First-principles data

| Compound | Case | Method | Remark | Result |
|---|---|---|---|---|
| P in place of Si at the interface of TiN(111) on Si(111) | 1.95×10¹⁴ per cm² | HSE06 | an idealized interface; the same calculation in r2SCAN failed its lab check | E(Si site, interior of Si) − E(main interface site) 1.03 eV; energy difference ΔE (substitutional site in the 3rd Si atomic plane minus main interfacial site) 0.09 eV; E(Si site, 1st atomic layer of Si) − E(main interface site) 0.00 eV |
| nickel replacing titanium at the interface of C54 TiSi2(311) on Si(111) | 1.3×10¹⁴ per cm² | HSE06 | another sort of site lies lower; the contact is strongly strained; an idealized interface; the same calculation in r2SCAN failed its lab check | E(Si site, 1st atomic layer of Si) − E(main interface site) -0.63 eV; E(X_Ti, C54-TiSi2 layer 1) − E(X, main interface site) 0.00 eV; site energy of the impurity at a bulk Ti lattice site in C54-phase TiSi2 with respect to the main interface site 1.51 eV |
| silicon substituted for gallium or indium at the interface between In0.5Ga0.5P and the GaAs(001) substrate | 1.56×10¹⁴ per cm² | HSE06 | - | ΔE (substituting for Ga in bulk GaAs, relative to the main interface site) 0.13 eV; relative energy when substituting for Ga in the first In0.5Ga0.5P atomic layer (main interface site = 0) 0.13 eV; relative energy when substituting for In in the first In0.5Ga0.5P atomic layer (main interface site = 0) 0.00 eV; ΔE (substituting for In in bulk In0.5Ga0.5P, relative to the main interface site) -0.11 eV |
| S in place of Si at the interface of C49-TiSi2(021) on Si(110) | 1.19×10¹⁴ per cm² | r2SCAN | another sort of site lies lower; the contact is strongly strained; an idealized interface; this method failed its lab check | E(Si site, interior of Si) − E(main interface site) 2.34 eV; E(interstitial in Si interior) − E(main interface site) 2.44 eV; relative energy when substituting for Si in the 5th Si atomic layer (main interface site = 0) 2.24 eV; energy difference ΔE (substitutional site in the 3rd Si atomic plane minus main interfacial site) 1.54 eV; E(Si site, 1st atomic layer of Si) − E(main interface site) 0.12 eV; interfacial interstitial energy relative to the main interface site -0.97 eV |
| antimony replacing germanium or silicon at the interface of NiSi0.5Ge0.5(10-1) on Si0.5Ge0.5(111) | 1.88×10¹⁴ per cm² | r2SCAN | a nearly equal site gives another shift; an idealized interface; this method failed its lab check | relative energy when substituting for Si in the first NiSi0.5Ge0.5 atomic layer (main interface site = 0) 0.01 eV; ΔE (substituting for Ge in bulk NiSi0.5Ge0.5, relative to the main interface site) 0.53 eV |
| Si(001)/Sc3Si5(11-20) heterointerface with Sb atoms occupying Si sites | 1.12×10¹⁴ per cm² | r2SCAN | an idealized interface; this method failed its lab check | ΔE (substituting for Si in bulk Sc3Si5, relative to the main interface site) 0.48 eV |
| gallium substituted for aluminum or indium at the interface between In0.5Al0.5As and the InP(001) substrate | 1.43×10¹⁴ per cm² | HSE06 | - | ΔE (substituting for In in bulk InP, relative to the main interface site) 0.03 eV; relative energy (substituting for In in atomic layer 3 of InP, vs. main interface site) 0.00 eV; relative energy when substituting for In in the first InP atomic layer (main interface site = 0) 0.01 eV; ΔE (substituting for Al in bulk In0.5Al0.5As, relative to the main interface site) 0.05 eV |
| S impurity on the As site at the Au(001)/GaAs(001) interface | 1.56×10¹⁴ per cm² | HSE06 | a lone dopant may differ; an idealized interface; the same calculation in r2SCAN failed its lab check on Si and Ge | ΔE (substituting for As in bulk GaAs, relative to the main interface site) 0.97 eV; energy to move the impurity from the main interface site to the As site in the fourth atomic layer of GaAs 0.29 eV; relative energy (As site in the 2nd atomic layer of GaAs vs. main interface site) 0.00 eV |
| Si(001)/NiSi(212) heterointerface with Al atoms occupying Si sites | 1.69×10¹⁴ per cm² | HSE06 | a nearly equal site gives another shift; the contact is strongly strained; an idealized interface; the same calculation in r2SCAN failed its lab check | E(Si site, interior of Si) − E(main interface site) 1.71 eV; energy difference ΔE (substitutional site in the 3rd Si atomic plane minus main interfacial site) 1.04 eV; relative energy (Si site in the 2nd atomic layer of NiSi vs. main interface site) 0.00 eV; relative energy (substituting for Si in atomic layer 3 of NiSi, vs. main interface site) 0.01 eV; ΔE (substituting for Si in bulk NiSi, relative to the main interface site) 0.20 eV |
| P in place of Si at the interface of Pt2Si(001) on Si(001) | 1.69×10¹⁴ per cm² | HSE06 | the contact is strongly strained; an idealized interface; the same calculation in r2SCAN failed its lab check | E(Si site, interior of Si) − E(main interface site) 0.28 eV; energy difference ΔE (substitutional site in the 3rd Si atomic plane minus main interfacial site) 0.00 eV; E(Si site, 1st atomic layer of Si) − E(main interface site) 0.03 eV; ΔE (substituting for Si in bulk Pt2Si, relative to the main interface site) 0.97 eV |
| GaP/Si(001) heterojunction with As replacing an interfacial Si atom | 1.69×10¹⁴ per cm² | HSE06 | - | E(Si site, interior of Si) − E(main interface site) 0.11 eV; energy for Si-site substitution in the second atomic layer of Si with respect to the main interfacial site 0.00 eV |
| substitutional Bi on Ge or Si sites at the Ge/Si(110) interface | 1.59×10¹⁴ per cm² | r2SCAN | - | energy for Ge-site substitution in the second atomic layer of Ge with respect to the main interfacial site 0.00 eV; E(Ge site, interior of Ge) − E(main interface site) -0.02 eV |
| interfacial aluminum impurity on silicon lattice sites, NiSi2(110) on Si(110) | 1.59×10¹⁴ per cm² | r2SCAN | an idealized interface; this method failed its lab check | ΔE (substituting for Si in bulk NiSi2, relative to the main interface site) -0.05 eV |
| Be impurity on the Ga site at the Pd(001)/GaAs(001) interface | 1.56×10¹⁴ per cm² | r2SCAN | a nearly equal site gives another shift; a lone dopant may differ; an idealized interface; this method failed its lab check on Si and Ge | ΔE (substituting for Ga in bulk GaAs, relative to the main interface site) 0.46 eV; E(Ga site, 7th GaAs atomic layer) − E(main interface site) 0.33 eV; relative energy (substituting for Ga in atomic layer 3 of GaAs, vs. main interface site) 0.00 eV; relative energy when substituting for Ga in the first GaAs atomic layer (main interface site = 0) 0.00 eV |
| S in place of Si at the interface of SiO2 on Si(001), rough model | 1.69×10¹⁴ per cm² | r2SCAN | another sort of site lies lower; energies inside the oxide are probably several eV too high; a lone dopant may differ; an idealized interface; this method failed its lab check | E(Si site, interior of Si) − E(main interface site) 1.31 eV; energy difference ΔE (substitutional site in the 3rd Si atomic plane minus main interfacial site) 1.11 eV; E(Si site, 1st atomic layer of Si) − E(main interface site) 2.45 eV; energy for Si-site substitution in the second atomic layer of Si with respect to the main interfacial site 0.00 eV; energy of the dopant on an interfacial O site with respect to the main interface site -1.47 eV; ΔE (substituting for O in bulk SiO2, relative to the main interface site) -0.98 eV |
| Sc_Ni at the NiGe(101)/Ge(111) interface | 1.79×10¹⁴ per cm² | r2SCAN | another sort of site lies lower; a nearly equal site gives another shift; a lone dopant may differ; an idealized interface; this method failed its lab check | E(Ge site, interior of Ge) − E(main interface site) 2.45 eV; interfacial interstitial energy relative to the main interface site -0.21 eV; relative energy (Ni site in the 2nd atomic layer of NiGe vs. main interface site) 0.00 eV; relative energy (substituting for Ge in atomic layer 3 of NiGe, vs. main interface site) -0.35 eV; ΔE (substituting for Ni in bulk NiGe, relative to the main interface site) 1.11 eV; ΔE (substituting for Ge in bulk NiGe, relative to the main interface site) 0.57 eV |